First-principles data

When orthorhombic Al$_{4}$InP$_{2}$Sb$_{3}$ (Imm2, orthorhombic) is calculated with SCAN+rVV10 (remark: doubtful: it includes the strain energy of another functional's geometry), the alloy formation enthalpy from the Imm2 parent compounds In$_{5}$P$_{2}$Sb$_{3}$ and Al$_{5}$P$_{2}$Sb$_{3}$ is 13.38 meV per atom.